DFT results

According to GGA-PBEsol, In2Al (space group C2/m, No. 12) has an Al-site bond length averaged over the 12 nearest neighbours of 3.152 Å.